Computed values

At the r2SCAN+rVV10 level, polar orthorhombic (Pca21) ZrO2 with Ca on 3.12% of the cation sites and compensating vacancies on 1.56% of the O sites ((001) film at -3% biaxial strain, one quasi-random Zr31CaO63 cell, lowest unconstrained path found for polarization reversal in 32 formula units) shows a volume per cation at the transition state of 32.91 Å^3 and a calculated E_gap (at the transition state) of 4.00 eV.
According to LAK on r2SCAN geometries, an O atom (neighbours Zn at 1.97 Å (which has 4 O), In at 2.15 Å (4 O), In at 2.23 Å (6 O), Ga at 2.28 Å (5 O); 2.28 Å from the defect) at an O vacancy (charge +1; the missing O was bonded to 1 In and 2 Zn; nearest metals Zn at 1.8 Å, In at 1.8 Å, Zn at 1.9 Å, Ga at 3.5 Å and Ga at 3.7 Å) in amorphous In-Ga-Zn-O (In:Ga:Zn = 1:2:1) (remark: a learned potential made the glass; this form is never the stable one in HSE06) has an integrated s spin density within the atom's PAW sphere of 0.010 electrons and a np↑ − np↓ within the atomic PAW sphere of 0.086 electrons.